First-principles data

ωB97M-V//r2SCAN+rVV10 predicts that the reaction GeH2(g) + Cl* → GeH2Cl* (insertion in a surface bond) at a surface Si atom on Si(001)-(2×1)-Cl surface (2.36 nm² surface cell) (remark: not checked against measurements) has an activation barrier (from the adsorbed state) of 0.13 eV, a transition-state energy (relative to the separated reactants) of -0.25 eV, a reverse barrier of 1.47 eV and an overall barrier (largest rise from any state to a later one) of 0.13 eV.
RPBE//r2SCAN+rVV10 gives the etch step (*O)SiF3 + FNO(g) → *ONO + SiF4(g) (FNO breaking the last Si-O back bond; once the site has reacted with 2 HF) on amorphous SiO2 with 4.1 OH per nm² (at the Si that starts bonded to F at 1.56, F at 1.57, F at 1.57 and O at 1.60 Å, whose 1.60 Å bond breaks, 1.45 nm² cell) (remark: r2SCAN+rVV10 missed its lab check on barriers; a lower path may exist; one patch of a glass that a learned potential made; one site of one small amorphous model; the surface is metastable, as it has a lower form) an activation barrier (from the adsorbed state) of 0.43 eV, a transition-state energy (relative to the separated reactants) of 0.43 eV, a reverse barrier (from an intermediate) of -0.10 eV and an overall barrier (largest rise from any state to a later one, desorption included) of 0.53 eV.